1. cubic CsSnBr₃ (space group No. 221): HSE calculated Eg 0.86 eV
2. ZrSeS (space group P-3m1): HSE calculated Eg 1.32 eV; vs experiment: band gap 1.46 eV (single crystal, n-type, approximate)